1. V10ZrO16 in C222: r2SCAN+U theoretical density 4.61 g/cm^3, formation energy with respect to competing phases 98 meV/atom
2. FeCo2Rh3 in Cmmm: r2SCAN theoretical density 10.18 g/cm^3, formation energy with respect to competing phases 19 meV/atom, E_coh per atom 5.15 eV/atom, DOS at EF 0.67 per eV per atom
3. GaFeCu2S4 in P2221: r2SCAN theoretical density 4.33 g/cm^3, formation energy with respect to competing phases 7 meV/atom, E_coh per atom 4.00 eV/atom
4. VNb2S4 in Pmmn: r2SCAN+rVV10 theoretical density 5.07 g/cm^3, formation energy with respect to competing phases 26 meV/atom, E_coh per atom 5.77 eV/atom, DOS at EF 0.27 per eV per atom
5. VO2H in Pna21: r2SCAN theoretical density 4.24 g/cm^3, formation energy with respect to competing phases 8 meV/atom, DOS at EF 0.03 per eV per atom; vs observed: VO2H (montroseite, Pnma): density 4 g/cm³
6. wurtzite MgO in P63mc: r2SCAN+U theoretical density 2.84 g/cm^3; vs observed: MgO (Fm-3m): density 3.58 g/cm³ (Irtran 5)
7. Al7Te10 in R32: r2SCAN+rVV10 theoretical density 4.45 g/cm^3, formation energy with respect to competing phases -5 meV/atom, E_coh per atom 3.54 eV/atom
8. LaNiMn2N3 in Immm: r2SCAN theoretical density 6.95 g/cm^3, formation energy with respect to competing phases 41 meV/atom, E_coh per atom 4.98 eV/atom, DOS at EF 0.22 per eV per atom
9. Cr6B in Cmcm: r2SCAN theoretical density 6.65 g/cm^3, formation energy with respect to competing phases 30 meV/atom, E_coh per atom 3.96 eV/atom, DOS at EF 0.27 per eV per atom
10. ullmannite-type IrSbSe: r2SCAN+rVV10 theoretical density 10.92 g/cm^3, formation energy with respect to competing phases -129 meV/atom, E_coh per atom 4.92 eV/atom; vs observed: density 11.04 g/cm³ (pyrite type, 298 K, ordered, X-ray density)
11. Cr3LaAs3 in R3m: r2SCAN+rVV10 theoretical density 6.19 g/cm^3, formation energy with respect to competing phases 139 meV/atom, E_coh per atom 4.14 eV/atom, DOS at EF 0.36 per eV per atom
12. Ga2SrGeSiO8 in P21/c: r2SCAN theoretical density 4.09 g/cm^3, formation energy with respect to competing phases 0 meV/atom, E_coh per atom 5.48 eV/atom
13. SiAs2Se5 in P-1: r2SCAN theoretical density 4.08 g/cm^3, formation energy with respect to competing phases 9 meV/atom, E_coh per atom 3.16 eV/atom
14. Zr2Mn5Sn3 in Pmn21: r2SCAN theoretical density 7.11 g/cm^3, formation energy with respect to competing phases 117 meV/atom, E_coh per atom 3.89 eV/atom, DOS at EF 0.61 per eV per atom
15. In2SnTe in I-42d: r2SCAN theoretical density 5.40 g/cm^3, formation energy with respect to competing phases 3 meV/atom, E_coh per atom 2.82 eV/atom, DOS at EF 0.00 per eV per atom
16. MoBr3 in Fddd: r2SCAN+U+rVV10 theoretical density 4.80 g/cm^3; vs observed: MoBr3 (phase not stated): density 4.89 g/cm³
17. CoYSi2 in P21/m: r2SCAN theoretical density 5.25 g/cm^3, formation energy with respect to competing phases -8 meV/atom, E_coh per atom 5.30 eV/atom, DOS at EF 0.37 per eV per atom
18. TaCsSeS2 in Cmc21: r2SCAN+rVV10 theoretical density 5.34 g/cm^3, formation energy with respect to competing phases 3 meV/atom, E_coh per atom 4.90 eV/atom
19. K2SiC23NPF12 in P1: r2SCAN+rVV10 theoretical density 2.33 g/cm^3, E_coh per atom 6.32 eV/atom
20. CuNbSi in P4/nmm, ISPIN = 1: r2SCAN+rVV10 theoretical density 7.38 g/cm^3, E_coh per atom 5.78 eV/atom, DOS at EF 0.147 per eV per atom
21. Ca4BaTe5 in I4/mmm: r2SCAN+rVV10 theoretical density 4.50 g/cm^3, formation energy with respect to competing phases 52 meV/atom, E_coh per atom 4.27 eV/atom
22. U2Co3Al in R-3m: r2SCAN theoretical density 12.87 g/cm^3, formation energy with respect to competing phases 83 meV/atom, E_coh per atom 4.97 eV/atom, DOS at EF 0.83 per eV per atom; vs observed: U2Co3Al (MgZn2 type, P63/mmc): density 12.97 g/cm³ (X-ray density)
23. SnSc2Ge in C2/m: r2SCAN theoretical density 5.25 g/cm^3, formation energy with respect to competing phases 59 meV/atom, E_coh per atom 4.54 eV/atom, DOS at EF 0.39 per eV per atom
24. K5SiN3 in C2/m, ISPIN = 1: r2SCAN theoretical density 1.88 g/cm^3, E_coh per atom 2.75 eV/atom, DOS at EF 0.79 per eV per atom
25. LaScHfO5 in P21/c: r2SCAN theoretical density 7.42 g/cm^3, E_coh per atom 7.31 eV/atom
26. Ga2MgGeN4 in Pc: r2SCAN theoretical density 5.26 g/cm^3, formation energy with respect to competing phases 15 meV/atom, E_coh per atom 4.48 eV/atom
27. ScFe2SbS5 in P-1: r2SCAN+rVV10 theoretical density 3.63 g/cm^3, formation energy with respect to competing phases 63 meV/atom, E_coh per atom 4.48 eV/atom
28. Ta3SrO4 in C2/m: r2SCAN theoretical density 9.95 g/cm^3, formation energy with respect to competing phases 66 meV/atom, E_coh per atom 7.14 eV/atom, DOS at EF 0.30 per eV per atom
29. TiInN2 in P3: r2SCAN theoretical density 6.16 g/cm^3, formation energy with respect to competing phases 69 meV/atom, E_coh per atom 5.13 eV/atom
30. Pt2In2Te5 in P-3: r2SCAN+rVV10 theoretical density 7.67 g/cm^3, formation energy with respect to competing phases 36 meV/atom, E_coh per atom 3.76 eV/atom, DOS at EF 0.17 per eV per atom
31. NiSi2S5 in Pnma: r2SCAN+rVV10 theoretical density 2.90 g/cm^3, formation energy with respect to competing phases 154 meV/atom, E_coh per atom 4.28 eV/atom
32. antiperovskite TlSc3C: r2SCAN theoretical density 6.25 g/cm^3, formation energy with respect to competing phases -134 meV/atom, E_coh per atom 5.12 eV/atom, DOS at EF 0.06 per eV per atom